crystal  space group  theory  net magnetic moment μ [μB per atom]
Al1 I4 Te1 Tl3  P1  r2SCAN+rVV10  0.00